Calculated properties

clean AlAs(001)-c(4×4)β, reaction As2(g) → As2* (adsorption of a growth species), 1.28 nm² cell
functional: HSE06-D3(BJ)//r2SCAN+rVV10
remark: not checked against measurements; a bond of the slab itself opens; includes a rearrangement of the surface
Ead (< 0 for a bound adsorbate): -1.54 eV

fcc Cu Σ7 (321)[-111] symmetrical tilt boundary containing Zr, Cu substitutional site, 1.8 Å off the boundary plane, 1 solute/0.96 nm²
functional: DFT-r2SCAN
remark: this method missed its lab check
solute binding energy relative to a substitutional site in bulk Cu, negative if bound: -0.76 eV

fluorine substituting for oxygen in amorphous InGaZnO4 with a low density of 4.75 g/cm³, O site originally coordinated by Ga (1.82 Å) and two In (2.07 and 2.17 Å)
functional: HSE06 (relaxed in HSE06)
remark: a learned potential made the glass; not checked against measurements; one site in one model
Fermi level, counted upwards from the conduction band minimum, at which the ion takes two electrons and parts into a neutral O vacancy and a distant ion (charge +1): 0.14 eV

amorphous HfO2 with 6.7 F per nm², F atom (bonded to 2 Hf of the surface) of reacted F2 (split into 2 × F (on Hf)), coverage 0.84 per nm²
functional: r2SCAN ΔSCF on r2SCAN+rVV10 geometries
remark: not checked against measurements; one small patch, and a learned potential made the glass; the surface is metastable, as it has a lower form; other products may be lower
F 1s core-level shift (CLS) from F bonded to F in the free F2 molecule: -6.63 eV
F 1s initial-state shift vs F bound to F in gaseous F2: -3.59 eV
F 1s final-state shift with respect to F bound to F in gas-phase F2: -3.04 eV

an extra Ta atom in amorphous Ta39Al14N47, relaxed from the largest voids, mean over sites
functional: DFT-r2SCAN
remark: a learned potential made the glass
Bader effective charge of Ta at the easiest hop's saddle, positive for electron loss: 1.45 e
VB(Ta) at the TS of the lowest-Ea hop: 14.5 Å3
magnetic moment of Ta at the saddle point of the lowest-barrier hop: 0 μ_B
d_min(Ta–X), X = any atom, at the lowest-energy-barrier saddle point: 2.02 Å

AlAs (F-43m) with a substitutional germanium concentration of 1.4×10²¹ cm⁻³ (6.25% of the aluminum sublattice), without spin-orbit coupling, periodic arrangement of neutral dopant atoms, undoped bulk r2SCAN cell dimensions
functional: LAK on r2SCAN geometries
remark: not checked against measurements; other states lie between the host-like edges
calculated bandgap shift upon doping, measured between the host-like band edges: -0.020 eV

*RuCl2(CO)3 → *RuCl(CO)3 + *Cl on Ru(0001) predosed with silicon to 11.8 atoms nm⁻², in-plane cell area 1.02 nm²
functional: harmonic transition-state theory on rev-vdW-DF2
remark: this method missed its lab check on clean surfaces' barriers; the layer has a lower arrangement that the search missed; an earlier saddle may be higher; may be too fast, as any rise to the separated fragments isn't counted
log10 of the reaction probability per gas-surface collision at 300 °C: 0.0

Al at the coincidence interface of Cu(111) with two sheets of 2H-MoS2, areal solute density 1/1.04 nm⁻², commensurate 19:12 surface cells, θ = 6.6°, ε(MoS2) = -0.2%, -0.2%
functional: r2SCAN+rVV10
remark: the same calculation in r2SCAN missed its lab check; an idealized interface, with no sites tried inside the MoS2
Rice-Wang ΔW_sep per solute, solute retained on the cleaved Cu surface (< 0 embrittling): -0.28 eV
Δ(2γ_int), solute on the Cu fracture surface: -0.04 J/m²

six-coordinate site of α-AlF3(01-12), ligand transfer F* + Al(C2H5)3 → C2H5* + AlF(C2H5)2, which hands C2H5 to a top Al atom (originally bonded to 6 F), surface area of 1.92 nm² per cell
functional: RPBE//r2SCAN+rVV10
remark: not checked against measurements
adsorption energy of the unreacted molecule (negative = exothermic): -0.06 eV
energy of the adsorbed product state with respect to the separated reactants: 0.56 eV
ΔEr between separated reactants and separated products, surface in its lowest-lying structure found: 0.03 eV

(001)-oriented monoclinic HfO2 on amorphous SiO2, O vacancy (charge +2; 3.5 Å into the monoclinic HfO2 from the interface; nearest its centre are O at 0.4 Å, Hf at 2.0 Å and Hf at 2.1 Å) in a stack
functional: PBEsol on HSE06 geometries
remark: atoms' shifts narrowly missed their lab check; one small model of the interface; atoms move off their sites; the defect has rebonded away from its first site
defect-induced initial-state O 1s binding-energy shift for one atom 2.6 Å from the defect center (highest value among 3 site types at that distance): 0.67 eV
defect-induced initial-state ΔEB(O 1s) for one atom at a distance of 2.7 Å from the defect center: 0.70 eV
defect-induced O 1s core-level binding energy shift (initial-state approximation, single atom at 2.9 Å from the defect centre, lower-valued of 2 groups there): 0.42 eV
defect-induced O 1s core-level binding energy shift (initial-state approximation, single atom at 2.9 Å from the defect centre, higher-valued of 2 groups there): 0.72 eV
defect-induced O 1s core-level binding energy shift (initial-state approximation, single atom at 3.0 Å from the defect centre, lower-valued of 2 groups there): 0.38 eV
defect-induced O 1s core-level binding energy shift (initial-state approximation, single atom at 3.0 Å from the defect centre, higher-valued of 2 groups there): 1.23 eV

GaN, calcium-on-gallium substitution, charge 0, spin 1/2, about Cs symmetry, nucleus: Ga with 4 N at 1.92 to 1.98 Å, 1.98 Å from the atom with the most spin
functional: r2SCAN on HSE06 geometries
e²qQ/h for ⁶⁹Ga: 21.5 MHz
N↑ − N↓ in the atom's Voronoi cell: -0.006 electrons

H–Ge(100)(2×1) with one Ge–H bond per dimer atom, band of the antisymmetric C-H stretch of CH3 bonded to C (2 modes per cell) at the reacting site after the step Ge-H* + Hf(NEtMe)4 → Ge-NEtMe* + HfH(NEtMe)3, in-plane cell area of 1.3 nm²
functional: DFT-PBEsol
remark: not checked against measurements; the product may have lower forms; rough, from few k-points
IR intensity per cell summed over both in-plane directions: 47 km/mol

zinc-blende GaP (space group F-43m), Si on Ga's site next to interstitial H, charge +1, spin 1/2, about C3v symmetry, nucleus: Si with 1 H at 1.63 Å and 3 P at 2.24 Å, part of the defect, 3.25 Å from the atom with the most spin
functional: r2SCAN on HSE06 geometries
remark: this charge is never the stable one
N↑ − N↓ in the atom's Voronoi cell: 0.220 electrons

oxidative addition [Rh(Me-amd)(CO)2] + CH4 → [RhH(Me-amd)(CH3)(CO)2] in the gas phase, Me-amd: N,N'-dimethylacetamidinate
functional: ωB97M-V//ωB97X-D3(BJ)
remark: this method missed its lab check on transition metals' reaction enthalpies
ΔrH(298 K): 99.9 kJ mol⁻¹
reaction Gibbs free energy (T = 100 °C, p = 1 bar): 150.1 kJ mol⁻¹
reaction Gibbs free energy (T = 200 °C, p = 1 bar): 164.0 kJ mol⁻¹
reaction Gibbs free energy (T = 300 °C, p = 1 bar): 177.6 kJ mol⁻¹
reaction Gibbs free energy (T = 400 °C, p = 1 bar): 191.1 kJ mol⁻¹

clean wurtzite ZnO(10-10), surface O atom (bonded to 3 Zn, and to In of the adsorbate; 0.1 Å above the adsorbate-free surface's top heavy atom; one of 2 alike) beside the adsorbed product of the step InMe3 → InMe2* + Me*, adsorbed at an areal density of 0.75/nm²
functional: PBEsol ΔSCF on r2SCAN+rVV10 geometries
remark: its lab check passed, but had no case like this; the product may have lower forms
O 1s core ionization energy (relative to the vacuum level of the surface with no adsorbate, calibrated using one experimental peak): 535.20 eV
O 1s binding energy shift relative to the substrate peak: -0.42 eV

SiO2/4H-SiC(1-100), Si atom (bonded to 3 O at 1.62 to 1.69 Å and 1 Si at 2.48 Å; 1.2 Å from the defect's centre; 3.7 Å into the amorphous SiO2 from the interface) at an O vacancy (charge 0; 2.6 Å into the amorphous SiO2 from the interface) in a stack
functional: HSE06 ΔSCF
remark: atoms' shifts narrowly missed their lab check; one small model of the interface; the frozen core made Si's shifts 12% too large in test molecules; includes this model's interface dipole
Si 2p core-level shift relative to the mean binding energy inside defect-free 4H-SiC: 1.98 eV

short-circuited TiN(111)/Pca2_1-Hf0.5Zr0.5O2(001)/TiN(111) heterostructure with each electrode terminated by its Ti plane, 8 cation planes (ordered alloy), rock-salt TiN under strain to fit the film, abrupt single-domain interfaces, polarization taken relative to cubic fluorite, Nb for the metal of the electrode's first plane at the top interface, polarized toward the top interface
functional: r2SCAN+rVV10
remark: not checked against measurements
electric field in the film perpendicular to the interfaces (positive in the polarisation direction): 4.6 MV/cm

hydroxyl-covered (0001) face of alpha-Al2O3 bearing 15.3 bridged OH groups per square nanometre, C atom (in a molecule with no bond to the surface; bonded to 3 C and Hf; one of 2 alike) of intact adsorbed Hf(MeCp)2Me(OMe), adsorbed at an areal density of 0.73/nm²
functional: r2SCAN ΔSCF on r2SCAN+rVV10 geometries
remark: its lab check passed, but had no case like this
C 1s core ionization energy (relative to the vacuum level of the surface with no adsorbate, calibrated using one experimental peak): 289.15 eV

gaseous NiCl2(NH3), name: amminedichloronickel
functional: binary-encounter-Bethe (BEB) theory on G0W0 levels//ωB97X-D3(BJ)
remark: not checked against measurements
electron-impact total ionization cross section (TICS) at 100 eV: 13.0 Å²
electron-impact total ionization cross section (TICS) at 200 eV: 10.8 Å²
electron-impact total ionization cross section (TICS) at 500 eV: 6.74 Å²
electron-impact total ionization cross section (TICS) at 1000 eV: 4.21 Å²

manganese cluster (n = 6) on a bare ZrN(100) substrate, most stable structure located, not reacted with the substrate
functional: RPBE
remark: the same calculation in r2SCAN+rVV10 missed its lab check; the program warned about an electronic state
Eb/n relative to isolated adatoms (positive = attractive): 0.85 eV
adatom detachment energy (one atom, final state an isolated adatom): 1.03 eV
per-atom atomization energy of the supported cluster, to free atoms and the bare surface: 2.31 eV
fragmentation energy into adsorbed clusters of 4 and 2 atoms: 1.96 eV
fragmentation energy into adsorbed clusters of 3 and 3 atoms: 2.30 eV

2H-WSe2, oxygen-on-selenium substitution paired with a vacant tungsten site, 2H polytype, at the measured lattice, charge -3, Cs symmetry, atom: the defect's O, with 2 W as neighbours
functional: DFT-r2SCAN
highest single-atom vibrational wavenumber with all other atoms frozen: 586 1/cm
middle principal Einstein frequency of the atom with the rest of the lattice held fixed: 458 1/cm
single-atom vibrational frequency in the softest direction with all other atoms frozen: 311 1/cm

reaction RhCp(CO)2* → Rh(cyclo[CCHCHCHCH])(CO)2* + H* on Rh(211) precovered with 11.2 H per nm², in-plane cell area 1.78 nm²
functional: optB88-vdW//rev-vdW-DF2
remark: the same calculation in rev-vdW-DF2 missed its lab check on clean surfaces' barriers; the barrier may be too low, as DFT didn't follow the whole path; DFT didn't follow the whole path; the saddle is mainly another motion than the bond's breaking
apparent activation barrier, referenced to the gas-phase reactant: -2.63 eV

gaseous La(OH)(OEt)2⁺, doublet, cation of: diethoxo(hydroxo)lanthanum
functional: ωB97X-D3(BJ)
Hirshfeld atomic charge of La: 1.17 e
Hirshfeld charge on the hydroxyl group: -0.28 e
least positive Hirshfeld charge on one ethoxo ligand: -0.21 e
most positive Hirshfeld charge on one ethoxo ligand: 0.32 e
La Hirshfeld spin population: 0.01
Hirshfeld Nα − Nβ for the hydroxo ligand: 0.01

Si, substitutional sulfur impurity paired with a substitutional tin impurity, ground-state structure at each charge state q
functional: DFT-r2SCAN
minimum eigenvalue of the elastic dipole tensor P(q = +1), electron chemical potential at the VBM (positive for a defect that expands the host): 5.0 eV
elastic dipole tensor, middle principal component, q = +1, EF at VBM, positive if the defect expands the lattice: 7.7 eV
largest principal value of the elastic dipole tensor in charge state +1 with the Fermi level at the VBM (positive for lattice expansion): 7.7 eV